| Crystal | System | Method | Remark | ¹⁷O quadrupole coupling constant (C_Q) [MHz] | ηQ |
|---|---|---|---|---|---|
| a-InGaZnO4 (cooling rate 3 K/ps) | O atom (bonded to 1 In and 2 Ga; to 1 In, 1 Ga and 2 Zn without the defect; 2.53 Å from the defect) at interstitial H (charge -1; as a hydroxyl; nearest metals Ga at 2.4 Å, In at 2.4 Å, Zn at 2.4 Å, In at 2.7 Å and Ga at 3.4 Å) | r2SCAN meta-GGA | such values missed their lab check; a learned potential made the glass; metals trap two of the electrons, and in HSE06 such forms are almost never as stable as charge +1; includes a lasting rearrangement of the glass | 5.25 | 0.52 |